Computed values

(11-20)-oriented trigonal K3Cl2I surface (No. 164), 4.6 Å thick film by N12-SX => calculated Eg 4.71 eV